Calculated properties

Calculations on intermetallic Co<sub>4</sub>AgCu in Amm2 with PET-OMat-S (machine-learned potential) yield an energy of formation of 0.25 eV per atom.
With revTPSS, we obtain for WGaCl<sub>6</sub> (tungsten gallium chloride) in F-43m (remark: doubtful: it includes the strain energy of another functional's geometry) an energy of formation of -0.73 eV per atom.
Calculations on NaGaCl<sub>3</sub>Br in P1 with PBEsol+D3(BJ) (remark: doubtful: it includes the strain energy of another functional's geometry) yield an energy of formation of -1.44 eV per atom.
With rVV10, we obtain for Nb2Sn2S7Se in P3m1 an energy of formation of -0.74 eV per atom.